[r2SCAN] monoclinic CoP3Si3 (P2_1, No. 4): one-dimensional rms displacement of Co atoms at 298 K = 0.055 angstrom, one-dimensional rms displacement of Si atoms at 298 K = 0.067 angstrom, one-dimensional rms displacement of P atoms at 298 K = 0.064 angstrom
[r2SCAN] orthorhombic O4RhScZn (Imma, No. 74): one-dimensional rms displacement of Zn atoms at 298 K = 0.077 angstrom, one-dimensional rms displacement of Sc atoms at 298 K = 0.072 angstrom, one-dimensional rms displacement of Rh atoms at 298 K = 0.056 angstrom, one-dimensional rms displacement of O atoms at 298 K = 0.072 angstrom
[r2SCAN] rhombohedral KLi6O6Ta (R-3m, No. 166): one-dimensional rms displacement of K atoms at 298 K = 0.122 angstrom, one-dimensional rms displacement of Li atoms at 298 K = 0.097 angstrom, one-dimensional rms displacement of Ta atoms at 298 K = 0.061 angstrom, one-dimensional rms displacement of O atoms at 298 K = 0.080 angstrom
[r²SCAN+U] rhombohedral Ca3NiO6Ti (R-3c, No. 167): one-dimensional rms displacement of Ca atoms at 298 K = 0.078 angstrom, one-dimensional rms displacement of Ni atoms at 298 K = 0.086 angstrom, one-dimensional rms displacement of Ti atoms at 298 K = 0.067 angstrom, one-dimensional rms displacement of O atoms at 298 K = 0.086 angstrom
[r2SCAN] tetragonal ClNa3O4W (P4/nmm, No. 129): one-dimensional rms displacement of Na atoms at 298 K = 0.125 angstrom, one-dimensional rms displacement of W atoms at 298 K = 0.090 angstrom, one-dimensional rms displacement of O atoms at 298 K = 0.125 angstrom, one-dimensional rms displacement of Cl atoms at 298 K = 0.121 angstrom
[r2SCAN] La3WO6(BO3) (P63): one-dimensional rms displacement of La atoms at 298 K = 0.077 angstrom, one-dimensional rms displacement of W atoms at 298 K = 0.065 angstrom, one-dimensional rms displacement of B atoms at 298 K = 0.081 angstrom, one-dimensional rms displacement of O atoms at 298 K = 0.103 angstrom
[r²SCAN+U] monoclinic FeMg3O4 (P2_1/m, No. 11): one-dimensional rms displacement of Mg atoms at 298 K = 0.065 angstrom, one-dimensional rms displacement of Fe atoms at 298 K = 0.068 angstrom, one-dimensional rms displacement of O atoms at 298 K = 0.067 angstrom
[r²SCAN+U] cubic MoO2 (molybdenum(IV) oxide) (Fm-3m, No. 225): one-dimensional rms displacement of Mo atoms at 298 K = 0.045 angstrom, one-dimensional rms displacement of O atoms at 298 K = 0.057 angstrom
[r2SCAN] monoclinic AlO6ScY2 (P2_1/c, No. 14): one-dimensional rms displacement of Y atoms at 298 K = 0.065 angstrom, one-dimensional rms displacement of Sc atoms at 298 K = 0.059 angstrom, one-dimensional rms displacement of Al atoms at 298 K = 0.059 angstrom, one-dimensional rms displacement of O atoms at 298 K = 0.072 angstrom
[r2SCAN] epsilon-iron monosilicide: one-dimensional rms displacement of Fe atoms at 298 K = 0.058 angstrom, one-dimensional rms displacement of Si atoms at 298 K = 0.066 angstrom
[r2SCAN] orthorhombic GaNOZn (Pca2_1, No. 29): one-dimensional rms displacement of Zn atoms at 298 K = 0.077 angstrom, one-dimensional rms displacement of Ga atoms at 298 K = 0.064 angstrom, one-dimensional rms displacement of O atoms at 298 K = 0.074 angstrom, one-dimensional rms displacement of N atoms at 298 K = 0.068 angstrom
[r²SCAN+U] trigonal Ba3Fe2O9W (P-3m1, No. 164): one-dimensional rms displacement of Ba atoms at 298 K = 0.074 angstrom, one-dimensional rms displacement of Fe atoms at 298 K = 0.070 angstrom, one-dimensional rms displacement of W atoms at 298 K = 0.054 angstrom, one-dimensional rms displacement of O atoms at 298 K = 0.083 angstrom
[r²SCAN+rVV10] Cs2Ba2US6 (C2/m): one-dimensional rms displacement of Cs atoms at 298 K = 0.163 angstrom, one-dimensional rms displacement of Ba atoms at 298 K = 0.129 angstrom, one-dimensional rms displacement of U atoms at 298 K = 0.097 angstrom, one-dimensional rms displacement of S atoms at 298 K = 0.126 angstrom
[r2SCAN] trigonal Ga6NTa10 (P-31m, No. 162): one-dimensional rms displacement of Ta atoms at 298 K = 0.059 angstrom, one-dimensional rms displacement of Ga atoms at 298 K = 0.065 angstrom, one-dimensional rms displacement of N atoms at 298 K = 0.067 angstrom
[r²SCAN+U] monoclinic Ba2MnNbO6 (C2/c, No. 15): one-dimensional rms displacement of Ba atoms at 298 K = 0.074 angstrom, one-dimensional rms displacement of Mn atoms at 298 K = 0.061 angstrom, one-dimensional rms displacement of Nb atoms at 298 K = 0.056 angstrom, one-dimensional rms displacement of O atoms at 298 K = 0.081 angstrom
[r2SCAN] Pr2Sn2O7 (Fd-3m): one-dimensional rms displacement of Pr atoms at 298 K = 0.072 angstrom, one-dimensional rms displacement of Sn atoms at 298 K = 0.053 angstrom, one-dimensional rms displacement of O atoms at 298 K = 0.074 angstrom
[r²SCAN+U] Fe3O2(PO4)2 (P21/c): one-dimensional rms displacement of Fe atoms at 298 K = 0.072 angstrom, one-dimensional rms displacement of P atoms at 298 K = 0.068 angstrom, one-dimensional rms displacement of O atoms at 298 K = 0.096 angstrom
[r²SCAN+rVV10] hexagonal AgAuK2Te2 (P-6m2, No. 187): one-dimensional rms displacement of K atoms at 298 K = 0.145 angstrom, one-dimensional rms displacement of Ag atoms at 298 K = 0.144 angstrom, one-dimensional rms displacement of Au atoms at 298 K = 0.135 angstrom, one-dimensional rms displacement of Te atoms at 298 K = 0.128 angstrom
[r²SCAN+rVV10] rhombohedral Te (tellurium) (R-3, No. 148): one-dimensional rms displacement of Te atoms at 298 K = 0.135 angstrom
[r2SCAN] TiW (Fd-3m): one-dimensional rms displacement of Ti atoms at 298 K = 0.075 angstrom, one-dimensional rms displacement of W atoms at 298 K = 0.064 angstrom
[r2SCAN] orthorhombic AlO5TiY (Pbam, No. 55): one-dimensional rms displacement of Y atoms at 298 K = 0.062 angstrom, one-dimensional rms displacement of Al atoms at 298 K = 0.060 angstrom, one-dimensional rms displacement of Ti atoms at 298 K = 0.056 angstrom, one-dimensional rms displacement of O atoms at 298 K = 0.072 angstrom
[r2SCAN] hexagonal CoSnZr (P-62m, No. 189): one-dimensional rms displacement of Zr atoms at 298 K = 0.069 angstrom, one-dimensional rms displacement of Co atoms at 298 K = 0.079 angstrom, one-dimensional rms displacement of Sn atoms at 298 K = 0.066 angstrom
[r²SCAN+rVV10] tetragonal Ba5Bi3F (I4/mcm, No. 140): one-dimensional rms displacement of Ba atoms at 298 K = 0.139 angstrom, one-dimensional rms displacement of Bi atoms at 298 K = 0.121 angstrom, one-dimensional rms displacement of F atoms at 298 K = 0.127 angstrom
[r²SCAN+rVV10] rhombohedral Br6CdK4 (R-3c, No. 167): one-dimensional rms displacement of K atoms at 298 K = 0.173 angstrom, one-dimensional rms displacement of Cd atoms at 298 K = 0.132 angstrom, one-dimensional rms displacement of Br atoms at 298 K = 0.154 angstrom